{"formula": "LaPS", "sg": "Pnma", "case": "temp. 600 K", "xc": "DFT-r2SCAN", "frequency below which heat is carried (50%) [cm-1]": 58, "frequency below which heat is carried (90%) [cm-1]": 140}